Calculated properties

1. bare monoclinic ZrO2(-111), ligand transfer O* + Htfac → O-H* + tfac* (tfac = trifluoroacetylacetonate), which hands tfac to a top Zr atom (originally bonded to 6 O), 1.33 nm² cell: RPBE//r2SCAN+rVV10 (remark: not checked against measurements) adsorption energy before reaction (negative if bound) 0.28 eV, reaction energy (from the separated reactants to the product) -0.34 eV, reaction energy (from the separated reactants to the product, in the surface's lowest form found) -0.86 eV
2. bare AlN(10-10), reaction TiCl4 → TiCl3* + Cl* (dissociative adsorption), 0.93 nm² cell: r2SCAN+rVV10 (remark: not checked against measurements; other bonds change too; that state lies past the path's highest saddle) adsorption energy before reaction (negative if bound) -3.86 eV
3. alpha-AlF3 (01-12), 6-fold coordinated site, ligand transfer F* + NbCl5 → Cl* + NbFCl4, which hands Cl to a top Al atom (originally bonded to 6 F), 1.92 nm² surface cell: HSE06-D3(BJ)//r2SCAN+rVV10 (remark: not checked against measurements) adsorption energy before reaction (negative if bound) -1.70 eV, reaction energy (from the separated reactants to the separated products) 0.11 eV, reaction energy (from the separated reactants to the adsorbed products, before desorption) -1.51 eV, desorption energy of the gaseous product 1.62 eV
4. α-cristobalite SiO2(101) with 4.9 OCH3 per 100 Å², etch step (*O)3Si(OCH3) + HF(g) → (*O)3SiF + CH3OH(g) (HF replacing OCH3), 1.63 nm² surface cell: r2SCAN+rVV10 (remark: not checked against measurements) adsorption energy before reaction (negative if bound) -0.56 eV, reaction energy (from the separated reactants to the separated products) -0.29 eV, reaction energy (from the separated reactants to the adsorbed products, before desorption) -0.72 eV, desorption energy of the gaseous product 0.43 eV
5. H/Si(100)-(2×1) with one H at each end of every dimer, reaction Si-H* + Zr(NEtMe)4 → Si-Zr(NEtMe)3* + HNEtMe (ligand exchange on a hydrogen-ended surface), 1.18 nm² supercell: HSE06-D3(BJ)//r2SCAN+rVV10 (remark: not checked against measurements) adsorption energy before reaction (negative if bound) -0.96 eV, reaction energy (from the separated reactants to the separated products) -0.56 eV, reaction energy (from the separated reactants to the separated products, at the best site found) -0.66 eV, reaction energy (from the separated reactants to the adsorbed products, before desorption) -0.88 eV, desorption energy of the gaseous product 0.32 eV
6. hydroxylated monoclinic HfO2 (-111) with terminal OH, bridging OH and H2O densities of 2.3, 2.3 and 2.3 nm⁻² respectively, reaction O-H* + SiCl4 → O-SiCl3* + HCl (first ligand exchange), 1.31 nm² supercell: RPBE//r2SCAN+rVV10 (remark: not checked against measurements; includes a rearrangement of the surface; other bonds change too; that state lies past the path's highest saddle) adsorption energy before reaction (negative if bound) 0.88 eV
7. Ge(111), with one H on each top Ge atom, etch step (*Ge)SiHCl2 + HCl(g) → *GeH + SiHCl3(g) (HCl breaking the last Si-Ge back bond), 1.25 nm² cell: rev-vdW-DF2//r2SCAN+rVV10 (remark: not checked against measurements) adsorption energy before reaction (negative if bound) -0.21 eV, reaction energy (from the separated reactants to the separated products) -0.36 eV, reaction energy (from the separated reactants to the adsorbed products, before desorption) -0.62 eV, desorption energy of the gaseous product 0.27 eV
8. H/4H-SiC(000-1) at a coverage of one H on every surface C site, etch step (*Si)3CH + HF(g) → (*Si)3CF + H2(g) (HF replacing H), 0.98 nm² surface cell: HSE06-D3(BJ)//r2SCAN+rVV10 with a CCSD(T) cluster correction (remark: not checked against measurements; on the hexagonally stacked one of this polytype's two terraces) adsorption energy before reaction (negative if bound) -0.17 eV, reaction energy (from the separated reactants to the separated products) 1.57 eV, reaction energy (from the separated reactants to the adsorbed products, before desorption) 1.50 eV, desorption energy of the gaseous product 0.07 eV
9. otherwise clean GaAs(111)A-2×2, reaction AsH3(g) + Cl* → AsH2* + HCl(g) (exchange with a surface group; the molecule's H atom bonds to the surface group's Cl atom, and the rest of the molecule stays on the surface) at a surface Ga atom, a neighbouring As bears H, 1.66 nm² cell: RPBE//r2SCAN+rVV10 (remark: not checked against measurements) adsorption energy before reaction (negative if bound) -0.04 eV, reaction energy (from the separated reactants to the separated products) 0.98 eV, reaction energy (from the separated reactants to the adsorbed products, before desorption) 0.96 eV, desorption energy of the gaseous product 0.02 eV
10. diamond(111), with one F on each top C atom, etch step (*C)3CF + HF(g) → (*C)2CF2 + *CH (HF breaking the C-C back bond), 0.88 nm² cell: RPBE//r2SCAN+rVV10 (remark: not checked against measurements) adsorption energy before reaction (negative if bound) 0.05 eV, reaction energy (from the separated reactants to the product) 9.00 eV
11. beta-ZrF4 (100), ligand transfer F* + SOCl2 → Cl* + SOFCl, which hands Cl to a top Zr atom (originally bonded to 6 F), 1.54 nm² surface cell: r2SCAN+rVV10 (remark: not checked against measurements) adsorption energy before reaction (negative if bound) -1.08 eV, reaction energy (from the separated reactants to the separated products) 0.20 eV, reaction energy (from the separated reactants to the adsorbed products, before desorption) -0.25 eV, desorption energy of the gaseous product 0.45 eV
12. amorphous form of HfOF2, ligand transfer F* + Si(CH3)4 → CH3* + SiF(CH3)3, which hands CH3 to a top Hf atom (originally bonded to 6 F), 1.39 nm² surface cell: ωB97M-V//r2SCAN+rVV10 (remark: not checked against measurements; one site of one small amorphous model) adsorption energy before reaction (negative if bound) -0.85 eV, reaction energy (from the separated reactants to the separated products) 0.67 eV, reaction energy (from the separated reactants to the adsorbed products, before desorption) -0.08 eV, desorption energy of the gaseous product 0.75 eV
13. clean GaN(11-20), reaction B(C2H5)3(g) → B(C2H5)2* + C2H5* (dissociative adsorption; B(C2H5)2 goes to the N atom and C2H5 to the Ga atom) at two bonded surface atoms (bare Ga and bare N), 1.14 nm² cell: RPBE//r2SCAN+rVV10 (remark: not checked against measurements) adsorption energy before reaction (negative if bound) 0.19 eV, reaction energy (from the separated reactants to the product) -0.54 eV
14. fluorinated wurtzite ZnO(10-10), with 11.9 F per nm², ligand transfer F* + SiH4 → H* + SiH3F, which hands H to a top Zn atom (originally bonded to 4 F and 1 O), 1.34 nm² cell: HSE06-D3(BJ)//r2SCAN+rVV10 (remark: not checked against measurements; the surface is metastable, as it has a lower form) adsorption energy before reaction (negative if bound) -0.34 eV, reaction energy (from the separated reactants to the separated products) 0.24 eV, reaction energy (from the separated reactants to the adsorbed products, before desorption) -0.40 eV, desorption energy of the gaseous product 0.64 eV, reaction energy (from the separated reactants to the separated products, in the surface's lowest form found) -0.09 eV
15. amorphous Si2N2O with NH2, OH and NH surface densities of 1.7, 3.4 and 3.4 nm⁻², respectively, etch step (*NH)2(*O)Si(OH) + HCl(g) → (*NH)2SiCl(OH) + *OH (HCl breaking the Si-O back bond), Si site, starting coordination 2 O (1.62, 1.66 Å) + 2 N (1.70, 1.73 Å), rupture of the 1.66 Å bond, lateral cell area 1.18 nm²: rev-vdW-DF2//r2SCAN+rVV10 (remark: not checked against measurements; a proton is already shared or passed in the adsorbed state; one patch of a glass that a learned potential made; one site of one small amorphous model; the surface is metastable, as it has a lower form) adsorption energy before reaction (negative if bound) -0.76 eV
16. GaP(110) (clean surface), reaction AsH2C(CH3)3(g) → AsHC(CH3)3* + H* (dissociative adsorption; AsHC(CH3)3 goes to the Ga atom and H to the P atom) at two bonded surface atoms (bare Ga and bare P), 1.25 nm² supercell: rev-vdW-DF2//r2SCAN+rVV10 (remark: not checked against measurements) adsorption energy before reaction (negative if bound) -0.92 eV, reaction energy (from the separated reactants to the product) -1.01 eV